compound & system & functional & remark & EA [eV] \\
\hline
GaAlTe2 & sheet, +1.6% biaxial strain in its plane & DFT-PBEsol & doubtful & 3.77 \\